Calculated properties

baddeleyite (ZrO2), Tc incorporated on the Zr sublattice (Tc(Zr)), charge -3, spin 1, about C1 symmetry, nucleus: Zr with 7 O at 2.13 to 2.30 Å and 1 Tc at 2.71 Å, 2.71 Å from the atom with the most spin by DD-PBE0 on HSE06 geometries (remark: this charge is never the stable one; the ground state is unsure) → Voronoi spin population of the atom -0.084 electrons
Ge, substitutional N atom complexed with a substitutional C atom (N(Ge)–C(Ge)), at the measured lattice, charge 0, spin 1/2, about C3v symmetry, nucleus: Ge with 4 Ge at 2.45 Å, 5.78 Å from the atom with the most spin, mean of 3 alike by DD-PBE0 on HSE06 geometries → Voronoi spin population of the atom 0.014 electrons
HfZrO4 (space group Pc), F on O's site next to Y on Hf's site, polar orthorhombic phase, Hf and Zr in alternate (001) planes, charge -1, spin 1/2, on the O site with 1 Hf and 2 Zr at a mean 2.11 Å, about C1 symmetry, nucleus: Zr with 7 O at 2.07 to 2.21 Å, 3.31 Å from the atom with the most spin by PBEsol on HSE06 geometries (remark: this charge is never the stable one) → Voronoi spin population of the atom 0.125 electrons
beta-Si3N4, P incorporated on the Si sublattice complexed with Mg incorporated on the Si sublattice (P(Si)–Mg(Si)), charge +1, spin 1, about C1 symmetry, nucleus: Si with 4 N at 1.71 to 1.74 Å, 4.57 Å from the atom with the most spin by DD-PBE0 on HSE06 geometries → Voronoi spin population of the atom -0.002 electrons
GaP, Hf incorporated on the Ga sublattice (Hf(Ga)), charge 0, spin 1/2, about D2 symmetry, nucleus: Ga with 4 P at 2.35 to 2.36 Å, 3.9 Å from the atom with the most spin, mean of 4 alike, the lower in isotropic coupling's size of 2 such by DFT-HSE06 → Voronoi spin population of the atom 0.004 electrons, l = 0 projected spin population in the atom's PAW sphere 0.001 electrons
zinc-blende GaAs (space group F-43m), Sn on Ga's site next to a vacancy of Ga, charge 0, spin 1, about Cs symmetry, nucleus: Ga with 4 As at 2.44 to 2.47 Å, 2.44 Å from the atom with the most spin by DFT-HSE06 (remark: probably depends on the cell's size) → Voronoi spin population of the atom 0.009 electrons, l = 0 projected spin population in the atom's PAW sphere -0.003 electrons, spin-up minus spin-down p occupation in the atom's PAW sphere 0.001 electrons, integrated d spin density inside the atomic PAW sphere 0.007 electrons
ferroelectric orthorhombic HfO2, Zr incorporated on the Hf sublattice complexed with Y incorporated on the Hf sublattice (Zr(Hf)–Y(Hf)), charge 0, spin 1/2, about C1 symmetry, nucleus: Hf with 7 O at 2.08 to 2.21 Å, 2.13 Å from the atom with the most spin by DFT-HSE06 (remark: the electron may be partly the host's own) → Voronoi spin population of the atom -0.008 electrons, spin-up minus spin-down p occupation in the atom's PAW sphere -0.001 electrons, integrated d spin density inside the atomic PAW sphere -0.008 electrons
α-Al2O3, W interstitial defect (W(i)), charge +2, spin 1, about S6 symmetry, nucleus: W with 6 O at 2.08 Å and 2 Al at 2.31 Å, part of the defect and with the most spin by DFT-HSE06 → Voronoi spin population of the atom 1.445 electrons, l = 0 projected spin population in the atom's PAW sphere 0.057 electrons, spin-up minus spin-down p occupation in the atom's PAW sphere 0.003 electrons, integrated d spin density inside the atomic PAW sphere 1.397 electrons, f-orbital spin population in the atom's PAW sphere 0.001 electrons